## GaF3(01-12) at its fivefold site, reaction Ga(C2H5)* + 2 F* → Ga vacancy + GaF2(C2H5)(g) at a top Ga atom (originally bonded to 5 F), 2.01 nm² cell
r²SCAN+rVV10 results
remark: not checked against measurements; a state may be metastable
desorption energy of the etch product: 3.94 eV

## rutile TiO2 with 1 Ti replaced by Zr in a supercell of 8 formula units, (110) film at 0% biaxial strain, space group C2/m, the ideal rutile cell's axes a ≤ b
PBEsol on r²SCAN+rVV10 geometries results
remark: this method missed its lab check; for one orientation of the dopants
optical permittivity along a: 6.83
optical permittivity along b: 6.83
optical permittivity along c: 8.14

## reactant complex of the gas-phase ligand exchange Cu(acac)2 + AlH3 → CuH(acac) + AlH2(acac), doublet; acac: acetylacetonate
PW6B95-D3(BJ)//ωB97X-D3(BJ) results
remark: not checked against measurements
enthalpy at 298 K relative to the separated reactants: -109.8 kJ/mol

## gas-phase dissociative ionization e⁻ + c-C4H2F4 → C4H2F3 (SMILES F[C]1C=CC1(F)F) + F⁺ + 2 e⁻, parent molecule: 3,3,4,4-tetrafluorocyclobutene
PBE0-D3(BJ)//ωB97X-D3(BJ) results
thermochemical threshold energy at 0 K: 22.13 eV

## Ge2Si≡Si• center near the interface of HfO2/SiO2 with Si0.75Ge0.25(001) coherently strained to Si, 0.6 Å into the Si0.75Ge0.25 from interface 4, the lower (001) face of Si0.75Ge0.25 against SiO2, total charge 0, reaction: Si-F + H2O → Si-OH + HF
r²SCAN+rVV10 + transition-state theory with a kT/h prefactor results
remark: one path at one site in one model; not checked against measurements
log10 of the zero-point-corrected forward rate per second (at 125 °C): -6.1
log10 of the zero-point-corrected forward rate per second (at 400 °C): 1.9
log10 of the zero-point-corrected reverse rate per second (at 125 °C): -3.1
log10 of the zero-point-corrected reverse rate per second (at 400 °C): 3.7

## Al(CH3)3* dissociation to Al(CH3)2* and CH3* on the Al-terminated θ-CuAl2(001) surface at an acac precoverage of 2.2 nm⁻², 1.83 nm² cell, acac: acetylacetonate
rev-vdW-DF2 results
remark: the layer has a lower arrangement that the search missed; the layer rearranges into a higher form than its reference, and a lower one may exist; the barrier may be too low, as DFT didn't follow the whole path; getting through the layer probably has a higher barrier
Al-C distance in the transition state (breaking bond): 2.79 Å
magnitude of the transition state's imaginary frequency (rigid slab): 78 cm-1
zero-point correction to the forward barrier: 0.02 eV

## Rh(CH2CHCH2)3* dissociation to Rh(CH2CHCH2)2(CH2CHCH)* + H* on NH/Rh(111) with 5.7 NH species/nm², 1.57 nm² cell
harmonic transition-state theory on r²SCAN+rVV10//rev-vdW-DF2 results
remark: the same calculation in rev-vdW-DF2 missed its lab check on clean surfaces' barriers; the barrier may be too low, as DFT didn't follow the whole path; any barrier to entering the layer is left out; DFT didn't follow the whole path; the slab's lower magnetic state isn't used; may be too fast, as any rise to the separated fragments isn't counted
log10 of the reaction probability per collision from the gas (300 °C, if the layer doesn't block it): -2.3

## the aqueous equilibrium [Pt(H2O)4]²⁺ + C3H3N2⁻ ⇌ [Pt(C3H4N2)(OH)(H2O)2]⁺ + H2O, ligand, in any protonation state: imidazole
ωB97M-V/SMD//B3LYP-D4 with 12 explicit outer waters results
remark: this method missed its lab check; the method's mean absolute error on like measurements is 1.8 log units
log10 of the binding constant at 25 °C: 26.0
standard Gibbs energy of reaction at 25 °C: -148.5 kJ/mol

## crystalline InGaZnO4 (R3m) at a substitutional Nb doping level of 3.1×10²¹/cm³ (Ga-site fraction 25%), crystal with Ga and Zn in separate layers, periodic array of neutral dopants, at the undoped r2SCAN lattice, site symmetry m, no spin-orbit coupling
r2SCAN results
remark: not checked against measurements; another form is close in energy, and other methods may prefer it; dopant states pin the Fermi level, so the carrier count is an estimate
mean energy of the third-lowest majority-spin Nb d level in the conduction band (above the valence band edge): 4.16 eV
bottom of the third-lowest majority-spin Nb d level in the conduction band (above the valence band edge): 3.74 eV
top of the third-lowest majority-spin Nb d level in the conduction band (above the valence band edge): 4.78 eV
filling of the third-lowest majority-spin Nb d level in the conduction band: 0.0 %
share on Nb of the third-lowest majority-spin Nb d level in the conduction band: 61 %

## free-standing (011) slab of polar orthorhombic (Pca21) HfO2 with 8 cation layers, polar axis c, at +1.5% biaxial strain, bare
r²SCAN+rVV10 results
remark: not checked against measurements; it may have no barrier to the lower form; only metastable
mean cation Bader charge in cation layer 1 (counted from the polarization's positive face): 2.57 e
mean cation Bader charge in cation layer 2 (counted from the polarization's positive face): 2.66 e
mean cation Bader charge in cation layer 3 (counted from the polarization's positive face): 2.65 e
mean cation Bader charge in cation layer 4 (counted from the polarization's positive face): 2.65 e
mean cation Bader charge in cation layer 5 (counted from the polarization's positive face): 2.65 e
mean cation Bader charge in cation layer 6 (counted from the polarization's positive face): 2.66 e

## dissociation of adsorbed WH2 into adsorbed WH and H on W(110)
rev-vdW-DF2 results
remark: this method puts whole depositions too far uphill
reaction energy (each species adsorbed separately): 0.25 eV

## free-standing (011) slab of polar orthorhombic (Pca21) ZrO2 with 8 cation layers, polar axis c, with 1 × (O replaced by 2 Cl) on each face per 38 Å² cell, faces named by its polarization as cut
r²SCAN on r²SCAN+rVV10 geometries results
remark: not checked against measurements
energy of the crystal that it was cut from relative to the bulk monoclinic (P21/c) phase: 50.0 meV per cation

## Ru(EtCp)2 adsorbed on Ru(0001), with a quarter layer of O in hcp hollows (2×2), coverage 0.99 per nm², intact
vdW-DF2 results
remark: not checked against measurements
adsorption energy (negative if bound): -0.95 eV

## the gas-phase protolysis Ru(C2H5)Cp(CO)2 + N2H4 → Ru(NH2NH)(C2H5)(CO)2 + CpH
r²SCAN-D4//ωB97X-D3(BJ) results
remark: the same calculation in ωB97M-V missed its lab check on activation energies; the saddle lies below the separated products; part of the path wasn't followed, so the barrier may be higher
activation enthalpy at 298 K (from separated reactants, singlet path): 64.2 kJ/mol

## amorphous In-Ga-Zn oxide (In:Ga:Zn = 3:1:2), O atom (neighbours Zn at 1.89 Å (which has 4 O), In at 2.05 Å (4 O), In at 2.08 Å (5 O); 3.48 Å from the defect) at interstitial H (charge -1; as H on metal; nearest metals Zn at 1.7 Å, In at 2.0 Å, Ga at 2.9 Å, Zn at 2.9 Å and Zn at 3.2 Å)
LAK ΔSCF on r²SCAN geometries results
remark: not checked against measurements; a learned potential made the glass; usually not the lowest form at this charge; without the cell's charged background, about 0.2 eV higher per unit of positive charge
core-level O 1s binding-energy shift (relative to its element's mean in the defect-free film): -0.14 eV

## bare Si(001)-2×1 surface, reaction GeH2(g) → GeH2* (addition to dangling bonds; the Ge atom bridges the two sites) at neighbouring atoms of two dimers in one row (bare Si and bare Si), 2.36 nm² cell
r²SCAN+rVV10 results
remark: a state with two lone dangling bonds may have a lower, spin-polarized form
zero-point correction to the reaction energy (from the separated reactants to the product): 0.15 eV

## amorphous GaZnO_x (Ga/Zn = 2/1), O atom (bonded to 2 Ga and 1 Zn; 2.89 Å from the defect) at interstitial H (charge -1; as H on metal; nearest metals Ga at 1.6 Å, Ga at 2.1 Å, Ga at 2.9 Å, Zn at 3.1 Å and Zn at 3.2 Å)
HSE06 on r²SCAN geometries results
remark: such values missed their lab check; a learned potential made the glass; usually not the lowest form at this charge; includes a lasting rearrangement of the glass; the sign means little, as η is near 1
quadrupole coupling C_Q of ¹⁷O: -4.36 MHz

## bixbyite In2O3 (space group Ia-3), Ge on In's site next to N on O's site, charge +3, spin 1/2, on the In site with 6 O at a mean 2.19 Å, about C1 symmetry, nucleus: Ge with 4 O at 1.84 to 1.93 Å and 1 N at 1.87 Å, part of the defect, 1.87 Å from the atom with the most spin
r²SCAN on HSE06 geometries results
quadrupole coupling eQVzz/h of ⁷³Ge: -16.2 MHz
net spin on the atom (in its Voronoi cell): -0.005 electrons

## Co(CH2CCH2)(CO)3/Co(0001)
rev-vdW-DF2 results
net Bader charge on the adsorbate: -1.79 e
work function change on adsorption (one adsorbate per 1.33 nm²): -0.10 eV
highest harmonic wavenumber of the adsorbate: 3096 cm-1

## InP, carbon substitutional on phosphorus, charge -1, Td symmetry, local vibrational mode: the only one, 3-fold degenerate
r2SCAN results
share of the mode's kinetic energy (on the defect's C): 0.95

## gaseous MoCl3(OtBu), name: (tert-butoxo)trichloromolybdenum
B2GP-PLYP-D3(BJ)//ωB97X-D3(BJ) results
remark: not checked against measurements
vertical ionization energy: 7.85 eV
adiabatic ionization energy: 7.50 eV
vertical electron affinity: 1.18 eV
adiabatic electron affinity: 2.11 eV
anion vertical detachment energy: 2.92 eV

## orthorhombic TiSi2 (space group Cmcm, no. 63), off-center P on Ti's site
RPBE results
remark: not checked against measurements
formation energy relative to that of P's most stable site (extreme Ti-rich limit, where a native defect costs no energy): 4.18 eV
formation energy relative to that of P's most stable site (extreme Si-rich limit, where a native defect costs no energy): 0.90 eV
formation energy relative to that of P's most stable site (chemical potentials midway between their two extremes): 2.54 eV

## the aqueous equilibrium [Fe(H2O)6]³⁺ + CO3²⁻ ⇌ [Fe(HCO3)(OH)(H2O)4]⁺ + H2O, ligand, in any protonation state: carbonate
LC-ωPBE-D3(BJ)/SMD//B3LYP-D4 with no outer waters results
remark: the same calculation in ωB97M-V/SMD missed its lab check; the method's mean absolute error on like measurements is 8.8 log units
log10 of the binding constant at 25 °C: 33.7

## bare (111)-oriented aluminum surface, C atom (in CH3; bonded to 3 H, and to Al of the surface) of the adsorbed product of the step SiMe3* → SiMe2* + Me* (earlier: SiMe3(NMe2) dissociates at its bond to NMe2), coverage 0.91 per nm²
r²SCAN ΔSCF on r²SCAN+rVV10 geometries results
remark: not checked against measurements; the product may have lower forms
core-level C 1s binding-energy shift (relative to C bonded to 3 H and Si in gaseous SiMe3(NMe2), after adding the adsorbate-free surface's work function): -2.15 eV
initial-state part of the C 1s shift (relative to C bonded to 3 H and Si in gaseous SiMe3(NMe2), after adding the adsorbate-free surface's work function): 0.00 eV
final-state (screening) part of the C 1s shift (relative to C bonded to 3 H and Si in gaseous SiMe3(NMe2), after adding the adsorbate-free surface's work function): -2.15 eV

## NH2N/Mo(111)
rev-vdW-DF2 results
shortest bond from adsorbate N to surface Mo: 2.07 Å
N-N bond length within the adsorbate: 1.45 Å
N-H bond length within the adsorbate: 1.03 Å

## gas-phase dissociative electron attachment e⁻ + ZnCpEt → ZnEt + Cp⁻
r²SCAN-D4//ωB97X-D3(BJ) results
remark: not checked against measurements
thermochemical threshold energy at 0 K: 1.19 eV

## AlN(10-10) from a bare start, with 2.2 N per nm² substituted, each by 3 Cl, 0.93 nm² cell
HSE06//r²SCAN+rVV10 results
shift of the vacuum level from the unmodified surface (against the potential deep in the slab): 1.89 eV

## antiparallel HfS2 homobilayer with an interlayer registry midway between AbC AcB and AbC BaC, under a vertical pressure of 4 GPa, sites lettered from the bottom, anions in capitals
rev-vdW-DF2 results
remark: not checked against measurements; sensitive to the choice of valence shells
energy (enthalpy) relative to AbC AcB stacking: 33.19 meV per unit cell
interlayer spacing between the facing atomic planes: 2.738 Å

## gaseous AlMe(O2CH)⁻, rearranged, anion of: (formato)(methyl)aluminium
ωB97M-V//ωB97X-D3(BJ) results
ground-state spin multiplicity: 1

## one Ga atom on free-standing monolayer h-BN with a four-atom hole (one B and its three neighbours)
HSE06+rVV10 on r²SCAN+rVV10 geometries results
remark: the same calculation in r2SCAN+rVV10 missed its lab check
binding energy (at its deepest site, against the free atom, positive if bound): 1.15 eV
energy relative to an adatom on the pristine sheet (at its deepest site): -0.84 eV

## amorphous GaZnO_x (Ga/Zn = 1/2), Zn atom (bonded to 4 O; 3.97 Å from the defect) (the lower in coupling of 2 such) at an O vacancy holding one H (charge -1; as H on metal; the missing O was bonded to 2 Ga and 1 Zn; nearest metals Ga at 1.6 Å, Ga at 1.7 Å, Zn at 2.1 Å, Zn at 2.6 Å and Zn at 3.5 Å)
HSE06 on r²SCAN geometries results
remark: such values missed their lab check; a learned potential made the glass; metals trap two of the electrons, and in HSE06 such forms are almost never as stable as charge +1
quadrupole coupling C_Q of ⁶⁷Zn: 24.0 MHz

## amorphous InGaZnO4, Zn atom (neighbours O at 1.97, 2.05, 2.12 and 2.15 Å; H at 1.70 Å; nearest metal Ga at 2.87 Å; 1.7 Å from the defect) at interstitial H (charge -1; as H on metal; nearest metals Zn at 1.7 Å, Ga at 1.9 Å, In at 3.0 Å, In at 3.3 Å and Zn at 3.4 Å)
LAK ΔSCF on r²SCAN geometries results
remark: not checked against measurements; a learned potential made the glass; usually not the lowest form at this charge; without the cell's charged background, about 0.2 eV higher per unit of positive charge
core-level Zn 2p binding-energy shift (relative to its element's mean in the defect-free film): -0.41 eV